With r2SCAN, we obtain for a Ga atom (bonded to 5 O; 2.57 Å from the defect) at interstitial H (charge -1; as a hydroxyl; nearest metals Ga at 2.5 Å, Ga at 2.6 Å, Zn at 2.6 Å, In at 2.7 Å and Ga at 2.8 Å) in a-InGaZnO4 (cooling rate 270 K/ps) (remark: not checked against measurements; a learned potential made the glass; it may ionize in a larger cell; metals trap two of the electrons, and in HSE06 such forms are almost never as stable as charge +1; includes a lasting rearrangement of the glass; without the cell's charged background, about 0.2 eV higher per unit of positive charge; with the core hole its sign may differ) an initial-state Ga 1s binding-energy shift (relative to its element's mean in the defect-free film) of 0.14 eV and an initial-state Ga 1s binding-energy shift (relative to the same atom without the defect) of 0.19 eV.